First-principles data

compound & case & theory & remark & result \\
\hline
bare amorphous HfO2 substrate & reaction Ru(EtCp)2 → Ru(EtCp)* + EtCp* (Ru(EtCp)2 = bis(ethylcyclopentadienyl)ruthenium), 1.19 nm² supercell & ωB97M-V//r2SCAN+rVV10 & r2SCAN+rVV10 missed its lab check on barriers; a lower path may exist; one patch of a glass that a learned potential made & saddle-point energy relative to the isolated reactants 1.08 eV \\
bare (111) face of copper & reaction Hf(OiPr)4 → C12H27HfO4* + H* (by C-H scission; Hf(OiPr)4 = tetraisopropoxohafnium) at a full inhibitor layer of acetic acid (bound by AcOH → C2H3O2* + ½ H2; 6.7 per nm²), less one molecule per cell,, 1.48 nm² supercell & rev-vdW-DF2//r2SCAN+rVV10 & not checked against measurements; the inhibitors move aside, over an unknown barrier & saddle-point energy relative to the isolated reactants 0.31 eV; activation barrier relative to the adsorbed state 1.03 eV; ETS(inhibited) − ETS(uninhibited), each at its best site 0.71 eV; reaction energy from the separated reactants to the adsorbed products -0.30 eV \\